{"compound": "ScPt2Zn (100)", "space_group": "I-4m2", "system": "slab thickness = 7.6 Å", "method": "LDA", "density of states within about 0.2 eV of the Fermi level [states/eV per atom]": 0.554}
{"compound": "Co2NiAl3", "space_group": "P3m1", "method": "PBEsol", "density of states within about 0.2 eV of the Fermi level [states/eV per atom]": 0.720, "spin polarisation near the Fermi level [%]": -46.47, "shear modulus (Hill average) [GPa]": 64.18, "Young's modulus (Hill average) [GPa]": 168.0, "elastic constant C11 [GPa]": 227.2, "elastic constant C12 [GPa]": 108.3}
{"compound": "Ca3Zn2Ge4 (010)", "space_group": "C2/m", "system": "slab thickness = 8.4 Å", "method": "PET-OMAD-S (machine-learned potential)", "surface energy [J/m²]": 0.83}
{"compound": "Ba2Pb2Hf3ZrO12", "space_group": "P-4m2", "method": "PBEsol", "remark": "doubtful: the cell and its end members may not have kept one structure", "energy of mixing from BaPbHf2O6 and BaPbZr2O6 in the Fm-3m structure [meV/atom]": -0.037}
{"compound": "Mg2BiPO6", "space_group": "Cmcm", "system": "Se_O (4-fold site), 1 out of 24", "method": "HSE06", "lattice constant a [Å]": 7.946, "lattice constant b [Å]": 12.18, "lattice constant c [Å]": 5.393, "mean distance from the doped site to its 4 nearest neighbours [Å]": 2.553, "change in volume per atom [%]": 5.350}
{"compound": "NbAu2", "space_group": "P6/mmm", "system": "(10-10) surface, 4.0 Å film", "method": "PBEsol+DMFT", "calculated band gap [eV]": 0.00}
{"compound": "tantalum disilicide", "space_group": "P3212", "system": "Lu_Ta, 1 out of 9", "method": "r2SCAN", "substitution energy [eV]": 0.75}
{"compound": "HfPtPdCu (100)", "space_group": "I-4m2", "system": "slab thickness = 4.0 Å", "method": "r2SCAN", "calculated band gap [eV]": 0.00}
{"compound": "MoP2", "space_group": "Cmc21", "system": "(100) surface, 7.8 Å film", "method": "HSE06", "remark": "doubtful: it includes the strain energy of another functional's geometry", "surface energy [J/m²]": 2.62}
{"compound": "In4NP3", "space_group": "Pmm2", "system": "neutral N vacancy, 32-atom cell, from the pure elements", "method": "r²SCAN+D3(BJ)", "defect formation energy [eV]": 1.10}
{"compound": "zinc titanium nitride (010)", "space_group": "Pna21", "system": "slab thickness = 16.2 Å", "method": "HLE16", "calculated band gap [eV]": 2.31}
{"compound": "WVS3Te", "space_group": "P3m1", "method": "rMS-RPBEl", "density of states within about 0.4 eV of the Fermi level [states/eV per atom]": 0.240, "spin polarisation near the Fermi level [%]": -38.65, "largest spin moment on one atom [μB]": 0.948}
{"compound": "BaGa2Si2 (100)", "space_group": "Cmcm", "system": "slab thickness = 4.3 Å", "method": "MACE-MPA-0 (machine-learned potential)", "surface energy [J/m²]": 0.60}
{"compound": "YFeB", "space_group": "P4/nmm", "method": "PBEsol+SOC", "calculated band gap [eV]": 0.00}
{"compound": "Mg3PtPd2", "space_group": "P4/mmm", "method": "MS-B86bl", "calculated band gap [eV]": 0.00}
{"compound": "CaTaNO2", "space_group": "I4/mcm", "method": "HSEsol", "calculated smallest direct gap [eV]": 2.382, "hole mass (harmonic mean over directions) [m_e]": 0.391, "measured": "CaTaNO2 (perovskite, Pnma): band gap = 2.4 eV"}
{"compound": "Cu3Au-type Ni3In", "system": "Ga_In, 1 out of 8", "method": "PBEsol", "density of states within about 0.4 eV of the Fermi level [states/eV per atom]": 1.118, "spin polarisation near the Fermi level [%]": -27.76, "net spin moment of the cell [μB]": 5.703, "largest spin moment on one atom [μB]": 0.279}
{"compound": "TaMnPt2", "space_group": "I4/mmm", "system": "(100) surface, 7.7 Å film", "method": "BEEF-vdW", "calculated band gap [eV]": 0.00}
{"compound": "Sn2Si5C", "space_group": "Pm", "method": "PBEsol", "density of states within about 0.4 eV of the Fermi level [states/eV per atom]": 0.173}
{"compound": "Co2Ni2GeSi3 (110)", "space_group": "Fmm2", "system": "slab thickness = 11.0 Å", "method": "BEEF-vdW", "density of states within about 0.2 eV of the Fermi level [states/eV per atom]": 0.544, "largest spin moment on one atom [μB]": 0.298}
{"compound": "YAuO2", "space_group": "R-3m", "method": "SG4", "mean electron mass [electron masses]": 0.40}
{"compound": "Ca3MnN3", "space_group": "Cmcm", "system": "V_Mn[0], supercell of 56 atoms", "method": "PBEsol", "remark": "doubtful: the moment doesn't fit the electron count, so bands are partly filled on this k-mesh", "net spin moment of the cell [μB]": 2.182, "largest spin moment on one atom [μB]": 1.184}
{"compound": "CoIn2 (101)", "space_group": "I4/mcm", "system": "slab thickness = 6.3 Å", "method": "PBEsol", "density of states within about 0.2 eV of the Fermi level [states/eV per atom]": 0.753, "spin polarisation near the Fermi level [%]": -13.14}
{"compound": "In2Sb2SeTe5", "space_group": "Cm", "system": "neutral Te-on-In antisite (6-fold site), 30-atom cell, from the pure elements", "method": "r2SCAN", "remark": "doubtful: it includes the strain energy of another functional's geometry", "defect formation energy [eV]": 1.49}
{"compound": "LaRhGa", "space_group": "P4/nmm", "method": "r2SCAN", "lattice constant a [Å]": 4.334, "lattice constant c [Å]": 7.190}
{"compound": "Mg3Gd", "space_group": "Fm-3m", "system": "V_Mg[0] (next to 4 Gd and 4 Mg), 32-atom supercell, Mg-rich conditions", "method": "MS0", "remark": "not the ground state; doubtful: it includes the strain energy of another functional's geometry", "defect formation energy [eV]": 0.90}
{"compound": "Ga7AlSe5S3", "space_group": "P3m1", "system": "neutral Se vacancy (site 1 of 5), 48-atom cell", "method": "HSE06+D3(BJ)", "calculated widest gap near the Fermi level [eV]": 1.222, "calculated gap between filled and empty levels [eV]": 1.222}
{"compound": "Ag3Cu", "space_group": "P-6m2", "method": "PET-OMAD-S (machine-learned potential)", "elastic constant C44 [GPa]": 27.88, "Poisson's ratio (Hill average)": 0.378, "longitudinal speed of sound in a polycrystal [km/s]": 3.964, "transverse speed of sound in a polycrystal [km/s]": 1.754, "elastic Debye temperature [K]": 236.7}
{"compound": "Li2HgBr4", "space_group": "I-42m", "system": "Li_Hg[0], supercell of 35 atoms", "method": "TASK", "net spin moment of the cell [μB]": 0.995, "largest spin moment on one atom [μB]": 0.127}
{"compound": "Ti2GaN", "space_group": "R3m", "method": "PET-OMat-S (machine-learned potential)", "lowest optical phonon at the zone centre (negative if imaginary) [cm⁻¹]": 114.0}
{"compound": "BaCa2Mg2Sn2", "space_group": "R-3m", "system": "Pb_Mg, 1 out of 8", "method": "r2SCAN", "substitution energy [eV]": 0.35}
{"compound": "Mg5Rh4Ga2", "space_group": "P-1", "method": "HSE06", "density of states within about 0.4 eV of the Fermi level [states/eV per atom]": 0.209}